BaPd2Zn3 (space group P6/mmm); r²SCAN; magnetic moment per atom: 0.00 Bohr magnetons per atom